[harmonic transition-state theory on rev-vdW-DF2] decomposition of chemisorbed or physisorbed Ti(NH3)Cl to surface-bound Ti(NH2)Cl and H on N/Ti-terminated TiN(100) (remark: this method missed its lab check on barriers): log10 of the forward rate constant in s⁻¹ (200 °C) = 9.0, log10 of the forward rate constant in s⁻¹ (300 °C) = 9.5, log10 of the forward rate constant in s⁻¹ (400 °C) = 9.8, log10 of the backward rate constant in s⁻¹ (300 °C, per site at unit coverages) = 1.8
[harmonic transition-state theory on rev-vdW-DF2] the reaction cyclo[CH(SiI2)CHCHCHCH]* → (Cp)* + SiI2* on Si-terminated TiSi(210) (axes b < c < a) (remark: this method missed its lab check on barriers; close to its periodic image, so may depend on the cell's size; the saddle is mainly another motion than the bond's breaking; further bonds break past the saddle): log10 of the forward rate constant in s⁻¹ (200 °C) = 10.6, log10 of the forward rate constant in s⁻¹ (300 °C) = 11.0, log10 of the forward rate constant in s⁻¹ (400 °C) = 11.3
[harmonic transition-state theory on rev-vdW-DF2] on Mo(111), the step Mo(N(CH3)2)(a) → Mo(a) + N(CH3)2(a) (remark: this method missed its lab check on barriers): log10 of the forward rate constant in s⁻¹ (200 °C) = 1.9, log10 of the forward rate constant in s⁻¹ (300 °C) = 3.9, log10 of the forward rate constant in s⁻¹ (400 °C) = 5.2, log10 of the backward rate constant in s⁻¹ (300 °C, per site at unit coverages) = 5.5
[harmonic transition-state theory on r²SCAN+rVV10//rev-vdW-DF2] reaction Ru(C2H5)Cp(CO)2* → RuCp(CO)2* + C2H5* on Ru(0001) precovered with 3.1 C2H5 per nm², slab area 1.59 × 10⁻¹⁴ cm² per cell (remark: the same calculation in rev-vdW-DF2 missed its lab check on clean surfaces' barriers; the barrier may be too high, as the path starts above the reactants' lowest state; may be too fast, as any rise to the separated fragments isn't counted): log10 of the forward rate constant in s⁻¹ (200 °C) = 4.2, log10 of the forward rate constant in s⁻¹ (300 °C) = 5.8, log10 of the forward rate constant in s⁻¹ (400 °C) = 6.9, log10 of the reaction probability per collision from the gas (300 °C, if the layer doesn't block it) = 0.0
[harmonic transition-state theory on optB88-vdW//rev-vdW-DF2] NiCl(a) → Ni(a) + Cl(a) dissociation step on the Si-terminated NiSi2(111) facet (remark: the same calculation in rev-vdW-DF2 missed its lab check on barriers): log10 of the forward rate constant in s⁻¹ (200 °C) = 2.1, log10 of the forward rate constant in s⁻¹ (300 °C) = 4.0, log10 of the forward rate constant in s⁻¹ (400 °C) = 5.3, log10 of the backward rate constant in s⁻¹ (300 °C, per site at unit coverages) = 2.1
[harmonic transition-state theory on RPBE//rev-vdW-DF2] loss of one I atom from adsorbed CH3CH2I to the Ir(111) surface, leaving C2H5* and I* (remark: further bonds break past the saddle): log10 of the forward rate constant in s⁻¹ (200 °C) = 10.7, log10 of the forward rate constant in s⁻¹ (300 °C) = 11.1, log10 of the forward rate constant in s⁻¹ (400 °C) = 11.3, log10 of the backward rate constant in s⁻¹ (300 °C, per site at unit coverages) = 2.0, log10 of the reaction probability per collision from the gas (300 °C) = -4.3
[harmonic transition-state theory on RPBE//rev-vdW-DF2] decomposition of chemisorbed or physisorbed Al(CH3)2ClF to surface-bound Al(CH3)2Cl and F on Al/Ir-terminated IrAl(110): log10 of the forward rate constant in s⁻¹ (200 °C) = 2.8, log10 of the forward rate constant in s⁻¹ (300 °C) = 4.6, log10 of the forward rate constant in s⁻¹ (400 °C) = 6.0, log10 of the backward rate constant in s⁻¹ (300 °C, per site at unit coverages) = 4.6
[harmonic transition-state theory on optB88-vdW//rev-vdW-DF2] cyclo[C(CH)CCHCHCH]* → CHCCHCHCHC* on Pt(111) (remark: the same calculation in rev-vdW-DF2 missed its lab check on barriers): log10 of the forward rate constant in s⁻¹ (200 °C) = 3.2, log10 of the forward rate constant in s⁻¹ (300 °C) = 5.0, log10 of the forward rate constant in s⁻¹ (400 °C) = 6.3, log10 of the backward rate constant in s⁻¹ (300 °C) = 0.0
[harmonic transition-state theory on RPBE//rev-vdW-DF2] reaction Rh(acac)* + H* → Rh* + Hacac* on Si-terminated MnP-type RhSi(011) (axes b < a < c), Hacac: acetylacetone (enol), acac: acetylacetonate (remark: the saddle is only one stage's, and another may be higher; the barrier may be far too high, as the path may not begin at the reactant's lowest pose; DFT didn't follow the whole path): log10 of the forward rate constant in s⁻¹ (200 °C, per site at unit coverages) = -1.3, log10 of the forward rate constant in s⁻¹ (300 °C, per site at unit coverages) = 1.5, log10 of the forward rate constant in s⁻¹ (400 °C, per site at unit coverages) = 3.5, log10 of the backward rate constant in s⁻¹ (300 °C, per site at unit coverages) = 12.0
[harmonic transition-state theory on rev-vdW-DF2] the reaction TiI2* → TiI* + I* on Si/Ti-terminated C54-TiSi2(131) (axes a < b < c) (remark: this method missed its lab check on barriers): log10 of the forward rate constant in s⁻¹ (200 °C) = 4.4, log10 of the forward rate constant in s⁻¹ (300 °C) = 5.8, log10 of the forward rate constant in s⁻¹ (400 °C) = 6.8, log10 of the backward rate constant in s⁻¹ (300 °C, per site at unit coverages) = 11.4
[harmonic transition-state theory on optB88-vdW//rev-vdW-DF2] the reaction SiH3SiHSiH3* → SiH3SiH* + SiH3* on Si-terminated IrSi(011) (axes b < a < c) (remark: the same calculation in rev-vdW-DF2 missed its lab check on barriers; an adsorbate has partly split): log10 of the forward rate constant in s⁻¹ (200 °C) = 5.7, log10 of the forward rate constant in s⁻¹ (300 °C) = 6.8, log10 of the forward rate constant in s⁻¹ (400 °C) = 7.6
[harmonic transition-state theory on r²SCAN+rVV10//rev-vdW-DF2] Mo(NH3)F2* → Mo(NH2)(HF)F* on the Mo/N-terminated β-Mo2N(001) surface (remark: the same calculation in rev-vdW-DF2 missed its lab check on barriers): log10 of the forward rate constant in s⁻¹ (200 °C) = 1.3, log10 of the forward rate constant in s⁻¹ (300 °C) = 3.2, log10 of the forward rate constant in s⁻¹ (400 °C) = 4.5, log10 of the backward rate constant in s⁻¹ (300 °C) = 11.4